Calculated properties

With HSE06 on r2SCAN geometries, we obtain for an In atom (bonded to 4 O; to 5 O without the defect; 3.82 Å from the defect) at an O vacancy with one H 2.9 Å away (charge -1; as H on metal; the missing O was bonded to 1 Ga and 2 Zn; the metals nearest to the vacant site are Ga at 1.5 Å, Zn at 1.7 Å, Zn at 1.8 Å, Zn at 2.7 Å and Ga at 3.3 Å) in amorphous 1:3:6 indium-gallium-zinc oxide (remark: such values missed their lab check, which had only other elements; a learned potential made the glass; metals trap two of the electrons, and in HSE06 such forms are almost never as stable as charge +1) a ¹¹⁵In quadrupolar coupling constant C_Q of -299 MHz.
With r²SCAN, we obtain for an In atom (bonded to 6 O at 2.06 to 2.39 Å) in indium gallium oxide (amorphous, 2 In per 1 Ga) (undefected host, quenched structure no. 7) (remark: such values missed their lab check, which had only other elements; a learned potential made the glass; the sign means little, as η is near 1) a ¹¹⁵In quadrupolar coupling constant C_Q of 264 MHz and an electric field gradient asymmetry parameter of 0.98.
Calculations on an In atom (bonded to 5 O at 2.05 to 2.33 Å) in amorphous 1:2:1 indium-gallium-zinc oxide (undefected host, quenched structure no. 6) with r²SCAN (remark: such values missed their lab check, which had only other elements; a learned potential made the glass) yield a ¹¹⁵In quadrupolar coupling constant C_Q of -162 MHz and an electric field gradient asymmetry parameter of 0.80.
Calculations on an In atom (bonded to 6 O; 3.82 Å from the defect) at an O vacancy holding one H (charge +1; as H on metal; the missing O was bonded to 1 In, 1 Ga and 1 Zn; nearest metals Ga at 1.8 Å, Zn at 2.0 Å, In at 2.2 Å, In at 3.3 Å and In at 3.7 Å) in amorphous In-Ga-Zn oxide (In:Ga:Zn = 10:1:1) with HSE06 on r2SCAN geometries (remark: such values missed their lab check, which had only other elements; a learned potential made the glass; the structure isn't a minimum in HSE06) yield a ¹¹⁵In quadrupolar coupling constant C_Q of 302 MHz.
With HSE06 on r2SCAN geometries, we obtain for an In atom (bonded to 5 O; 3.73 Å from the defect) at an O vacancy holding two H (charge +2; as one H on metal and a hydroxyl; the missing O was bonded to 4 Zn; nearest metals Zn at 1.9 Å, Zn at 1.9 Å, Zn at 2.0 Å, Zn at 2.0 Å and Ga at 3.6 Å) in amorphous 5:1:6 indium-gallium-zinc oxide (remark: such values missed their lab check, which had only other elements; a learned potential made the glass) a ¹¹⁵In quadrupolar coupling constant C_Q of -272 MHz.
Calculations on an In atom (bonded to 5 O and 1 H; to 5 O without the defect; 2.21 Å from the defect) at an O vacancy holding one H (charge +1; as H on metal; the missing O was bonded to 1 In and 2 Zn; nearest metals Zn at 1.7 Å, Zn at 1.9 Å, In at 2.2 Å, Zn at 3.3 Å and Zn at 3.5 Å) in indium zinc oxide (amorphous, 1 In per 1 Zn) with HSE06 on r2SCAN geometries (remark: such values missed their lab check, which had only other elements; a learned potential made the glass) yield a ¹¹⁵In quadrupolar coupling constant C_Q of 336 MHz.
With LAK on r2SCAN geometries, we obtain for an In atom (bonded to 5 O; 3.48 Å from the defect) at interstitial H (charge -1; as a hydroxyl; nearest metals In at 2.4 Å, In at 2.6 Å, In at 2.8 Å, In at 2.8 Å and In at 3.5 Å) in indium gallium oxide (amorphous, 3 In per 1 Ga) (remark: such values missed their lab check, which had only other elements; a learned potential made the glass; it may ionize in a larger cell; metals trap two of the electrons, and in HSE06 such forms are almost never as stable as charge +1; includes a lasting rearrangement of the glass) a ¹¹⁵In quadrupolar coupling constant C_Q of 231 MHz.
Calculations on an In atom (bonded to 5 O; 3.06 Å from the defect) at interstitial H (charge -1; as H on metal; nearest metals Ga at 1.6 Å, Ga at 2.0 Å, Ga at 2.9 Å, Ga at 3.0 Å and In at 3.1 Å) in indium gallium oxide (amorphous, 1 In per 2 Ga) with LAK on r2SCAN geometries (remark: such values missed their lab check, which had only other elements; a learned potential made the glass; usually not the lowest form at this charge) yield a ¹¹⁵In quadrupolar coupling constant C_Q of -147 MHz.